crystal & space group & method & result \\
\hline
CuScSbCl & R3m & PBE+D3(BJ) & calculated band gap 0.00 eV \\
ordered Cd$_{0.5}$Zn$_{0.5}$Se & P3m1 & DFT (PBEsol) & lowest q = 0 optical phonon frequency ν$_{opt}$ (minus sign if imaginary) 29.78 cm-1 \\